First-principles data

Q: What does r2SCAN give for Hf4Cr2BN (P-3m1)?
A: The magnetic moment is 0.60 μ_B/atom.

Q: What does PBE give for copper germanide (Cu3Ge) (P-6m2, #187) (ε_biax = +1.5% in the (0001) plane) (remark: doubtful)?
A: The strain energy Es is 3.172 meV atom⁻¹.

Task: estimate the PET-OMat-S (machine-learned potential) result for barium europium nickel phosphide (BaEuNi4P4) (C2/m, #12) (remark: without LO-TO splitting).
Answer: ω_max(Γ) 340 cm^-1

Task: estimate the PBEsol result for barium strontium silicide (Ba2SrSi6) (P-3m1, #164) (ε_biax = -0.75% in the (10-10) plane).
Answer: average volume per atom 23.8 A^3/atom

Task: estimate the r2SCAN result for Al4Ga3P5As2 (R3m, #160).
Answer: calculated direct gap Eg,dir 1.722 eV

Q: What does PET-OMAD-S (machine-learned potential) give for titanium tungsten oxide (TiWO5) (Amm2, #38) (ε_biax = +1.2% in the (010) plane)?
A: The average volume per atom is 13.1 A^3/atom.

Q: What does PBEsol give for manganese sulfide (MnS2) (Pa-3, #205)?
A: The density is 4.920 g cm⁻³, the average nearest-neighbor distance is 2.255 Å, the cell parameter a is 5.437 Å and the shortest interatomic distance involving Mn is 2.264 Å.
In experiments on MnS2 (pyrite, Pa-3), the density is 3.4816 g/cm³ (301 K, X-ray diffraction).

Task: estimate the rev-vdW-DF2 result for InB2N3 (R32, #155).
Answer: near-Fermi-level density of states (DOS, window half-width ≈ 0.4 eV) 0.274 states/eV per atom

Task: estimate the PBE result for NaAu7O4 (C2/m).
Answer: average volume per atom 18.5 A^3/atom

Task: estimate the PBEsol result for SnHfSi2O8 (Imm2, #44) (ε_biax = +0.8% in the (001) plane).
Answer: mh* (harmonic average over directions) 1.619 m₀, strain energy Es 1.206 meV atom⁻¹ and avg. in-plane stress (+ = tension) 2.764 GPa

Task: estimate the PBEsol result for a sheet of tantalum selenide (TaSe2) (uniaxial ΔL/L0 = -2% along the in-plane direction orthogonal to a shortest lattice vector).
Answer: work function φ 5.41 eV

Task: estimate the PBEsol result for FeSi-type MnSi (biaxially strained by +1% in the (001) plane, cell otherwise fixed).
Answer: magnetic moment 0.49 μ_B/atom
Experimentally, unstrained MnSi (P213) has a saturation moment per atom of 0.2 μB (below Curie temperature).